crystal	space group	system	theory	remark	result
post-perovskite sodium trifluorozincate	-	Zn_Na[0] defect, pure-element reservoirs, 30-atom supercell	hybrid DFT (HSE06)	doubtful: it includes the strain energy of another functional's geometry	formation energy 4.22 eV
Pb4CdTe3S2	Imm2	-	DFT-PBEsol	doubtful: the cell and its end members may not have kept one structure	ΔH_mix relative to Pb₄CdTe₅ (Immm) and Pb₄CdS₅ (Immm) 46.47 meV/atom
Fe₇Al	I4/mmm	Zn_Al defect, 1 of 4 replaced	DFT-PBEsol	-	density of states N(E) averaged over approximately EF ± 0.4 eV 0.991 states/eV per atom; DOS spin polarization near EF 11.02 %; cell spin magnetic moment 56.97 μ_B; maximum atom-resolved spin moment 2.268 μ_B
HfTa₃WC₅	I4mm	-	DFT (r2SCAN)	-	density of states N(E) averaged over approximately EF ± 0.2 eV 0.313 states/eV per atom
(001)-oriented Au₅Cu₂ surface	C2/c	slab thickness = 10.8 Å	DFT-PBEsol	doubtful: the cells may differ in a second way, such as a distortion that only some of them made, so their differences needn't come from the stated change	density of states N(E) averaged over approximately EF ± 0.2 eV 0.277 states/eV per atom
(112̄0)-oriented In₂Al₂PAs₃ surface	P3m1	slab thickness = 4.1 Å	hybrid DFT (HSE06)	-	average nearest-neighbor distance ⟨dNN⟩ 2.430 Å; distance between the top and bottom atomic planes of the slab 2.854 Å; shortest interatomic distance 2.293 Å
CuZn3Ga	Cmcm	(100) surface, 6.4 Å film	r2SCAN+D3(BJ)-ATM	-	workfunction 4.60 eV
AgCuGa	P-6m2	Ge substituting for Ga, 1 in 12	PET-MAD-S 1.6 (machine-learned potential)	-	substitution energy 0.55 eV
(112̄0)-oriented Li₆NCl₃ surface	P3̄m1	slab thickness = 5.4 Å	hybrid DFT (HSE06)	-	calculated direct band gap 2.585 eV
Sn2RbBr5	Fmmm	K dopant on a Rb site, 1/4 substitution	rSCAN	doubtful: it includes the strain energy of another functional's geometry	substitution energy 0.13 eV
ZrNbSe₄	P2/m	-	MACE-MPA-0 (machine-learned potential)	doubtful: it includes the strain energy of another functional's geometry	ΔEf -1.05 eV atom⁻¹
Ag₂TiTe₃	Cmc2₁	-	PBE0	-	calculated band gap 1.58 eV
ordered Mg₀.₅Hg₀.₅Se	Pmn2₁	-	DFT (LDA)	doubtful: it includes the strain energy of another functional's geometry	ΔEf -0.71 eV atom⁻¹
cadmium carbodiimide	R3̄m	Pt_Cd defect, 1 of 16 replaced	vdW-DF	doubtful: it includes the strain energy of another functional's geometry	substitution energy 3.04 eV
ordered Zr₀.₅Ti₀.₅Se₂	P2/m	Mo_Zr defect, 1 of 4 replaced	r2SCAN+rVV10	-	cell length a 6.120 Å; lattice constant b 3.622 Å; unit cell dimension c 6.292 Å; average bond length at the dopant site (6 nearest neighbors) 2.600 Å; relative variation of the volume per atom -2.475 %
Na₂AlScTeSe₃	C2/m	-	vdW-DF2	doubtful: it includes the strain energy of another functional's geometry	ΔH_mix relative to Na₂AlScTe₄ (P2/m) and Na₂AlScSe₄ (P2/m) 23.52 meV/atom